{"compound": "Ir", "space_group": "No. 225", "system": "freestanding 0.41 nm (110) film, conduction along [001] at 300 K, 3 atomic planes thick", "method": "PBEsol on rescaled r2SCAN geometries", "remark": "not checked against measurements", "width-normalised Sharvin conductance GSh/W [G₀/nm]": 7.65, "ballistic conductance per unit cross-sectional area [×10¹⁵ S/m²]": 1.46, "ballistic conductance per unit area relative to bulk": 0.708, "fraction of bulk conductivity at the same constant scattering time": 0.377}
{"compound": "Al", "space_group": "No. 225", "system": "freestanding 0.46 nm (111) film, conduction along [1-21] at 300 K, 2 atomic planes thick", "method": "RPBE on rescaled r2SCAN geometries", "remark": "not checked against measurements", "width-normalised Sharvin conductance GSh/W [G₀/nm]": 10.8, "ballistic conductance per unit cross-sectional area [×10¹⁵ S/m²]": 1.78, "ballistic conductance per unit area relative to bulk": 1.20, "fraction of bulk conductivity at the same constant scattering time": 1.09}
{"compound": "TiSi2", "space_group": "No. 70", "system": "freestanding 2.98 nm (001) film, a < b < c setting, 14 atomic planes, 300 K, I ∥ [100]", "method": "PBEsol on rescaled r2SCAN geometries", "remark": "not checked against measurements", "ballistic conductance per unit width at E − EF = -0.2 eV [G₀/nm]": 24.8, "ballistic conductance per unit width at E − EF = -0.1 eV [G₀/nm]": 23.0, "ballistic conductance per unit width at E − EF = +0.1 eV [G₀/nm]": 20.7, "ballistic conductance per unit width at E − EF = +0.2 eV [G₀/nm]": 21.4}
{"compound": "Mo", "space_group": "No. 229", "system": "freestanding 0.67 nm (110) film, conduction along [001] at 300 K, 3 atomic planes thick", "method": "PBEsol + non-self-consistent spin-orbit coupling on rescaled r2SCAN geometries", "remark": "not checked against measurements", "width-normalised Sharvin conductance GSh/W [G₀/nm]": 12.7, "ballistic conductance per unit cross-sectional area [×10¹⁵ S/m²]": 1.48, "ballistic conductance per unit area relative to bulk": 1.14, "fraction of bulk conductivity at the same constant scattering time": 0.922}
{"compound": "NiAl", "space_group": "No. 221", "system": "freestanding 3.04 nm (110) film, 15 atomic layers thick, top surface covered by an ordered hydrogen overlayer at 8.6 atoms nm⁻², T = 300 K, current ∥ [001]", "method": "r2SCAN", "remark": "not checked against measurements", "ballistic conductance per unit width at E − EF = -0.2 eV [G₀/nm]": 33.7, "ballistic conductance per unit width at E − EF = -0.1 eV [G₀/nm]": 33.9, "ballistic conductance per unit width at E − EF = +0.1 eV [G₀/nm]": 31.6, "ballistic conductance per unit width at E − EF = +0.2 eV [G₀/nm]": 28.8}
{"compound": "Rh", "space_group": "Fm-3m", "system": "free-standing 1.14 nm thick (100) film, 6 atomic layers, with 6.9 O atoms/nm² adsorbed in an ordered layer on the top face, 300 K, current along [001]", "method": "r2SCAN", "remark": "not checked against measurements", "ballistic conductance per unit width at E − EF = -0.2 eV [G₀/nm]": 21.5, "ballistic conductance per unit width at E − EF = -0.1 eV [G₀/nm]": 21.8, "ballistic conductance per unit width at E − EF = +0.1 eV [G₀/nm]": 20.9, "ballistic conductance per unit width at E − EF = +0.2 eV [G₀/nm]": 21.8}
{"compound": "Ru", "space_group": "No. 194", "system": "freestanding 1.76 nm (11-20) film, conduction along [0001] at 300 K, 13 atomic planes thick", "method": "PBEsol + non-self-consistent spin-orbit coupling on rescaled r2SCAN geometries", "remark": "not checked against measurements; functionals differ widely on its moments", "ballistic conductance per unit width at E − EF = -0.2 eV [G₀/nm]": 24.7, "ballistic conductance per unit width at E − EF = -0.1 eV [G₀/nm]": 23.0, "ballistic conductance per unit width at E − EF = +0.1 eV [G₀/nm]": 23.1, "ballistic conductance per unit width at E − EF = +0.2 eV [G₀/nm]": 24.6}
{"compound": "IrAl", "space_group": "No. 221", "system": "freestanding 0.64 nm (110) film, 3 atomic layers thick, top surface covered by an ordered nitrogen overlayer at 7.9 atoms nm⁻², T = 300 K, current ∥ [001]", "method": "RPBE on rescaled r2SCAN geometries", "remark": "not checked against measurements", "width-normalised Sharvin conductance GSh/W [G₀/nm]": 7.93, "ballistic conductance per unit cross-sectional area [×10¹⁵ S/m²]": 0.956, "ballistic conductance per unit area relative to bulk": 2.77, "fraction of bulk conductivity at the same constant scattering time": 1.85, "ballistic conductance ratio G/G_clean (same crystallographic direction)": 0.917}
{"compound": "W", "space_group": "No. 229", "system": "freestanding 3.01 nm (100) film, conduction along [001] at 300 K, 19 atomic planes thick", "method": "PBEsol + non-self-consistent spin-orbit coupling on rescaled r2SCAN geometries", "remark": "not checked against measurements", "ballistic conductance per unit width at E − EF = -0.2 eV [G₀/nm]": 20.7, "ballistic conductance per unit width at E − EF = -0.1 eV [G₀/nm]": 21.6, "ballistic conductance per unit width at E − EF = +0.1 eV [G₀/nm]": 22.2, "ballistic conductance per unit width at E − EF = +0.2 eV [G₀/nm]": 25.1}
{"compound": "MoP", "space_group": "P-6m2", "system": "free-standing 0.65 nm thick (11-20) film, 4 atomic layers, 300 K, current along [1-100]", "method": "PBEsol on rescaled r2SCAN geometries", "remark": "not checked against measurements", "ballistic conductance per unit width at E − EF = -0.2 eV [G₀/nm]": 4.93, "ballistic conductance per unit width at E − EF = -0.1 eV [G₀/nm]": 3.60, "ballistic conductance per unit width at E − EF = +0.1 eV [G₀/nm]": 3.16, "ballistic conductance per unit width at E − EF = +0.2 eV [G₀/nm]": 4.00}
{"compound": "Nb", "space_group": "No. 229", "system": "freestanding 0.5 nm (100) film, conduction along [011] at 300 K, 3 atomic planes thick", "method": "RPBE on rescaled r2SCAN geometries", "remark": "not checked against measurements", "ballistic conductance per unit width at E − EF = -0.2 eV [G₀/nm]": 8.59, "ballistic conductance per unit width at E − EF = -0.1 eV [G₀/nm]": 8.33, "ballistic conductance per unit width at E − EF = +0.1 eV [G₀/nm]": 5.75, "ballistic conductance per unit width at E − EF = +0.2 eV [G₀/nm]": 4.56}
{"compound": "WSi2", "space_group": "No. 139", "system": "freestanding 0.39 nm (001) film, 3-atomic-layer slab, both surfaces Si-terminated, unrelaxed spacing of 1.29 Å to the subsurface W layer, T = 300 K, transport along [110]", "method": "RPBE on rescaled r2SCAN geometries", "remark": "not checked against measurements; a lower magnetic state may have been missed", "width-normalised Sharvin conductance GSh/W [G₀/nm]": 7.09, "ballistic conductance per unit cross-sectional area [×10¹⁵ S/m²]": 1.40, "ballistic conductance per unit area relative to bulk": 10.5, "fraction of bulk conductivity at the same constant scattering time": 8.69}
{"compound": "Ag", "space_group": "No. 225", "system": "freestanding 0.24 nm (111) film, conduction along [1-21] at 300 K, thickness of 1 atomic plane", "method": "PBEsol on rescaled r2SCAN geometries", "remark": "not checked against measurements", "ballistic conductance per unit width at E − EF = -0.2 eV [G₀/nm]": 2.84, "ballistic conductance per unit width at E − EF = -0.1 eV [G₀/nm]": 2.88, "ballistic conductance per unit width at E − EF = +0.1 eV [G₀/nm]": 2.95, "ballistic conductance per unit width at E − EF = +0.2 eV [G₀/nm]": 2.99}
{"compound": "RuAl", "space_group": "No. 221", "system": "freestanding 2.95 nm (110) film, conduction along [1-10] at 300 K, 14 atomic planes thick", "method": "PBEsol on rescaled r2SCAN geometries", "remark": "not checked against measurements; functionals differ widely on its moments", "ballistic conductance per unit width at E − EF = -0.2 eV [G₀/nm]": 39.2, "ballistic conductance per unit width at E − EF = -0.1 eV [G₀/nm]": 37.5, "ballistic conductance per unit width at E − EF = +0.1 eV [G₀/nm]": 32.5, "ballistic conductance per unit width at E − EF = +0.2 eV [G₀/nm]": 28.7}
{"compound": "CoSi2", "space_group": "No. 225", "system": "freestanding 1.77 nm (100) film, conduction along [011] at 300 K, 13 layers of atoms, each face ending in silicon", "method": "PBEsol on rescaled r2SCAN geometries", "remark": "not checked against measurements", "width-normalised Sharvin conductance GSh/W [G₀/nm]": 19.5, "ballistic conductance per unit cross-sectional area [×10¹⁵ S/m²]": 0.852, "ballistic conductance per unit area relative to bulk": 1.06, "fraction of bulk conductivity at the same constant scattering time": 0.930}
{"compound": "TaN", "space_group": "No. 187", "system": "freestanding 0.76 nm (10-10) film, asymmetric slab of 6 atomic layers, Ta-terminated top surface, T = 300 K, transport along [1-210]", "method": "RPBE on rescaled r2SCAN geometries", "remark": "not checked against measurements", "ballistic conductance per unit width at E − EF = -0.2 eV [G₀/nm]": 6.11, "ballistic conductance per unit width at E − EF = -0.1 eV [G₀/nm]": 6.02, "ballistic conductance per unit width at E − EF = +0.1 eV [G₀/nm]": 6.72, "ballistic conductance per unit width at E − EF = +0.2 eV [G₀/nm]": 7.51}
{"compound": "NiSi", "space_group": "No. 62", "system": "freestanding 0.56 nm (001) film, 8-atomic-layer slab, both surfaces Si-terminated, unrelaxed spacing of 0.59 Å to the subsurface Ni layer, T = 300 K, transport along [010]", "method": "r2SCAN", "remark": "not checked against measurements; a slightly lower magnetic state may exist", "width-normalised Sharvin conductance GSh/W [G₀/nm]": 6.47, "ballistic conductance per unit cross-sectional area [×10¹⁵ S/m²]": 0.900, "ballistic conductance per unit area relative to bulk": 1.59, "fraction of bulk conductivity at the same constant scattering time": 1.32}
{"compound": "Os", "space_group": "No. 194", "system": "freestanding 0.69 nm (11-20) film, conduction along [0001] at 300 K, 5 atomic planes thick", "method": "RPBE on rescaled r2SCAN geometries", "remark": "not checked against measurements", "width-normalised Sharvin conductance GSh/W [G₀/nm]": 12.3, "ballistic conductance per unit cross-sectional area [×10¹⁵ S/m²]": 1.38, "ballistic conductance per unit area relative to bulk": 0.975, "fraction of bulk conductivity at the same constant scattering time": 0.483}
{"compound": "Al3Sc", "space_group": "No. 221", "system": "freestanding 1.02 nm (100) film, 5 atomic layers, Al-terminated on both sides, ordered O adlayer of 6 atoms/nm² on the top surface, T = 300 K, transport along [011]", "method": "r2SCAN", "remark": "not checked against measurements", "width-normalised Sharvin conductance GSh/W [G₀/nm]": 5.76, "ballistic conductance per unit cross-sectional area [×10¹⁵ S/m²]": 0.437, "ballistic conductance per unit area relative to bulk": 0.765, "fraction of bulk conductivity at the same constant scattering time": 0.663, "ballistic conductance ratio G/G_clean (same crystallographic direction)": 0.830}
{"compound": "PtAl", "space_group": "P213", "system": "free-standing 2.19 nm thick (100) film, 18 atomic layers, both faces Al/Pt-terminated and cut 0.92 Å above the next Al/Pt layer, 300 K, current along the less conductive in-plane <100> axis", "method": "RPBE on rescaled r2SCAN geometries", "remark": "not checked against measurements", "width-normalised Sharvin conductance GSh/W [G₀/nm]": 5.69, "ballistic conductance per unit cross-sectional area [×10¹⁵ S/m²]": 0.198, "ballistic conductance per unit area relative to bulk": 0.855, "fraction of bulk conductivity at the same constant scattering time": 0.809}
{"compound": "RhAl", "space_group": "No. 221", "system": "freestanding 0.74 nm (100) film, conduction along [010] at 300 K, 5 layers of atoms, each face ending in aluminum", "method": "PBEsol + non-self-consistent spin-orbit coupling on rescaled r2SCAN geometries", "remark": "not checked against measurements; functionals differ widely on its moments; run without spin, though it may be magnetic", "width-normalised Sharvin conductance GSh/W [G₀/nm]": 8.26, "ballistic conductance per unit cross-sectional area [×10¹⁵ S/m²]": 0.862, "ballistic conductance per unit area relative to bulk": 1.80, "fraction of bulk conductivity at the same constant scattering time": 0.917}
{"compound": "ZrN", "space_group": "No. 225", "system": "freestanding 0.92 nm (100) film, conduction along [001] at 300 K, 4 atomic planes thick", "method": "RPBE on rescaled r2SCAN geometries", "remark": "not checked against measurements", "width-normalised Sharvin conductance GSh/W [G₀/nm]": 11.1, "ballistic conductance per unit cross-sectional area [×10¹⁵ S/m²]": 0.935, "ballistic conductance per unit area relative to bulk": 0.908, "fraction of bulk conductivity at the same constant scattering time": 0.773}
{"compound": "RhSi", "space_group": "No. 198", "system": "freestanding 0.54 nm (111) film, asymmetric slab of 8 atomic layers, Rh-terminated top surface cut 0.81 Å above the next Si layer, T = 300 K, transport along [1-21]", "method": "r2SCAN", "remark": "not checked against measurements", "ballistic conductance per unit width at E − EF = -0.2 eV [G₀/nm]": 1.66, "ballistic conductance per unit width at E − EF = -0.1 eV [G₀/nm]": 2.40, "ballistic conductance per unit width at E − EF = +0.1 eV [G₀/nm]": 2.24, "ballistic conductance per unit width at E − EF = +0.2 eV [G₀/nm]": 1.83}
{"compound": "NbSi2", "space_group": "No. 180", "system": "freestanding 0.37 nm (10-10) film, [1-210] transport at 300 K, 5-atomic-layer slab with two Si-terminated surfaces, each cleaved 0.66 Å above the underlying Si layer", "method": "PBEsol + non-self-consistent spin-orbit coupling on rescaled r2SCAN geometries", "remark": "not checked against measurements", "width-normalised Sharvin conductance GSh/W [G₀/nm]": 3.19, "ballistic conductance per unit cross-sectional area [×10¹⁵ S/m²]": 0.671, "ballistic conductance per unit area relative to bulk": 1.86, "fraction of bulk conductivity at the same constant scattering time": 2.45}
{"compound": "Cu", "space_group": "No. 225", "system": "freestanding 1.43 nm (100) film, conduction along [011] at 300 K, 8 atomic planes thick", "method": "PBEsol on rescaled r2SCAN geometries", "remark": "not checked against measurements", "ballistic conductance per unit width at E − EF = -0.2 eV [G₀/nm]": 20.3, "ballistic conductance per unit width at E − EF = -0.1 eV [G₀/nm]": 20.6, "ballistic conductance per unit width at E − EF = +0.1 eV [G₀/nm]": 21.3, "ballistic conductance per unit width at E − EF = +0.2 eV [G₀/nm]": 21.7}
{"compound": "TaP", "space_group": "No. 109", "system": "freestanding 1.16 nm (100) film, conduction along [010] at 300 K, 7 atomic planes thick", "method": "RPBE on rescaled r2SCAN geometries", "remark": "not checked against measurements", "width-normalised Sharvin conductance GSh/W [G₀/nm]": 3.24, "ballistic conductance per unit cross-sectional area [×10¹⁵ S/m²]": 0.214, "ballistic conductance per unit area relative to bulk": 4.25, "fraction of bulk conductivity at the same constant scattering time": 2.58, "majority-spin ballistic conductance fraction G_maj/(G_maj + G_min) [%]": 51}
{"compound": "Ta", "space_group": "Im-3m", "system": "free-standing 1.81 nm thick (111) film, 19 atomic layers, 300 K, current along [10-1]", "method": "PBEsol on rescaled r2SCAN geometries", "remark": "not checked against measurements; functionals differ widely on its moments", "ballistic conductance per unit width at E − EF = -0.2 eV [G₀/nm]": 17.0, "ballistic conductance per unit width at E − EF = -0.1 eV [G₀/nm]": 16.8, "ballistic conductance per unit width at E − EF = +0.1 eV [G₀/nm]": 15.3, "ballistic conductance per unit width at E − EF = +0.2 eV [G₀/nm]": 14.4}
{"compound": "NbAs", "space_group": "I41md", "system": "free-standing 1.77 nm thick (001) film, 12 atomic layers, unlike faces with the top one Nb-terminated, with 8.3 O atoms/nm² adsorbed in an ordered layer on the top face, 300 K, current along the more conductive in-plane <100> axis", "method": "r2SCAN", "remark": "not checked against measurements", "width-normalised Sharvin conductance GSh/W [G₀/nm]": 5.34, "ballistic conductance per unit cross-sectional area [×10¹⁵ S/m²]": 0.234, "ballistic conductance per unit area relative to bulk": 4.64, "fraction of bulk conductivity at the same constant scattering time": 4.20}
{"compound": "RuSi", "space_group": "Pm-3m", "system": "free-standing 0.76 nm thick (111) film, 9 atomic layers, both faces Si-terminated, 300 K, current along [1-21]", "method": "PBEsol + non-self-consistent spin-orbit coupling on rescaled r2SCAN geometries", "remark": "not checked against measurements", "ballistic conductance per unit width at E − EF = -0.2 eV [G₀/nm]": 7.34, "ballistic conductance per unit width at E − EF = -0.1 eV [G₀/nm]": 7.21, "ballistic conductance per unit width at E − EF = +0.1 eV [G₀/nm]": 6.01, "ballistic conductance per unit width at E − EF = +0.2 eV [G₀/nm]": 4.04}
{"compound": "CoAl", "space_group": "No. 221", "system": "freestanding 0.8 nm (110) film, 4 atomic layers thick, top surface covered by an ordered hydrogen overlayer at 8.9 atoms nm⁻², T = 300 K, current ∥ [1-10]", "method": "RPBE on rescaled PBEsol geometries", "remark": "not checked against measurements", "width-normalised Sharvin conductance GSh/W [G₀/nm]": 5.40, "ballistic conductance per unit cross-sectional area [×10¹⁵ S/m²]": 0.515, "ballistic conductance per unit area relative to bulk": 1.23, "fraction of bulk conductivity at the same constant scattering time": 0.949, "ballistic conductance ratio G/G_clean (same crystallographic direction)": 0.938}
{"compound": "MoSi2", "space_group": "No. 139", "system": "freestanding 0.68 nm (110) film, 3 atomic layers thick, top surface covered by an ordered hydrogen overlayer at 5.6 atoms nm⁻², T = 300 K, current ∥ [1-1-1]", "method": "PBEsol on rescaled r2SCAN geometries", "remark": "not checked against measurements", "width-normalised Sharvin conductance GSh/W [G₀/nm]": 3.66, "ballistic conductance per unit cross-sectional area [×10¹⁵ S/m²]": 0.419, "ballistic conductance per unit area relative to bulk": 2.69, "fraction of bulk conductivity at the same constant scattering time": 1.67, "ballistic conductance ratio G/G_clean (same crystallographic direction)": 0.683}
{"compound": "Au", "space_group": "No. 225", "system": "freestanding 1.19 nm (111) film, conduction along [1-21] at 300 K, 5 atomic planes thick", "method": "PBEsol on rescaled r2SCAN geometries", "remark": "not checked against measurements", "ballistic conductance per unit width at E − EF = -0.2 eV [G₀/nm]": 12.9, "ballistic conductance per unit width at E − EF = -0.1 eV [G₀/nm]": 13.0, "ballistic conductance per unit width at E − EF = +0.1 eV [G₀/nm]": 13.4, "ballistic conductance per unit width at E − EF = +0.2 eV [G₀/nm]": 13.6}